Zr2Ti4CrN7 (space group I4/mmm), titanium-site vanadium (site 2 of 2), with 5% vanadium by PBEsol (remark: not the ground state; doubtful) → density of states within about 0.4 eV of the Fermi level 0.419 states/eV per atom, spin polarisation near the Fermi level -0.78 %, net spin moment of the cell 10.15 μB, largest spin moment on one atom 2.082 μB
MgRuIn2 (space group Cmcm) by HSE06 → density of states within about 0.4 eV of the Fermi level 0.261 states/eV per atom
Hf4TaSe10 (space group C2/m), neutral copper interstitial (Cu_i), calculated in a cell of 30 atoms by HSE06+D3(BJ) (remark: doubtful: the cells may differ in a second way, such as a distortion that only some of them made, so their differences needn't come from the stated change) → density of states within about 0.4 eV of the Fermi level 0.144 states/eV per atom
In3PAs2 (space group P-3m1), neutral indium monovacancy (V_In) (next to 6 As), calculated in a cell of 24 atoms by HISS → density of states within about 0.4 eV of the Fermi level 0.436 states/eV per atom
V5S4 (space group I4/m) by HSE06 → density of states within about 0.4 eV of the Fermi level 0.378 states/eV per atom
Nb3S4 (space group P6_3/m) by PBEsol → density of states within about 0.4 eV of the Fermi level 0.403 states/eV per atom
V6CrGe (space group Pm-3) by AM05 → density of states within about 0.4 eV of the Fermi level 0.963 states/eV per atom
Ni3Ga7 (space group Im-3m), neutral gallium monovacancy (V_Ga) (7-fold site), calculated in a cell of 40 atoms by HSE12s → density of states within about 0.4 eV of the Fermi level 0.240 states/eV per atom